First-principles data

Compound & Space group & Functional & Modulus of rigidity [GPa] & Young's modulus of elasticity [GPa] \\
\hline
Ta$_4$Nb$_2$W$_3$ & I4/mmm, #139 & r²SCAN & 50 & 140 \\